DFT results

(100) In4SbTe3 surface [I4/mmm, no. 139] by r2SCAN+rVV10 -> electron work function 4.45 eV
SnBe2GeAs4 [I-4, no. 82] by Boltzmann equation in r2SCAN -> Wigner coherence term as a fraction of the total lattice thermal conductivity at 300 K (r2SCAN, Boltzmann transport) 0.21 %, max/min LTC anisotropy at 300 K (DFT-r2SCAN + BTE) 1.19, r2SCAN BTE phonon thermal conductivity κph in the direction of poorest heat conduction at 300 K 26.80 W m⁻¹ K⁻¹, average phonon linewidth-to-frequency ratio at 300 K from the Boltzmann transport equation with r2SCAN 0.31 %, BTE-calculated mean phonon thermal conductivity κph at 300 K using the r²SCAN functional 30.24 W m⁻¹ K⁻¹
Ac3NaSe4 [Pm-3m, no. 221] by the bands' velocities (r2SCAN, with PBEsol's spin-orbit correction) -> plasma energy ħω_p (r2SCAN) 4.11 eV
IrNb3 [Pm-3n, no. 223] by r²SCAN -> shear modulus μ 111 GPa, Young's modulus E 288 GPa